Computed values

[r²SCAN] O_i near the SiO2/4H-SiC(11-20) interface, 7.4 Å from interface 2 inside 4H-SiC, 1 C + 2 Si bonds in charge state +2, 4 Si bonds in charge state -2 (remark: one site in one model; a metastable level in HSE06; its depth differs with its charge; the same calculation in HSE06 missed its lab check): -1/-2 trap level above the valence band edge of 4H-SiC = 1.18 eV
[TASK] H_i near the Al2O3/4H-SiC(0001) interface, 0.4 Å into the amorphous Al2O3 from interface 2, the C face, (000-1), of 4H-SiC against Al2O3, bonded to 1 C at charge +1, bonded to 1 C at charge -1 (remark: one site in one model; a metastable level in HSE06; the H stays a proton, with its electrons on the stack's own atoms; the same calculation in HSE06 missed its lab check): +1/0 trap level above the valence band edge of 4H-SiC = 1.84 eV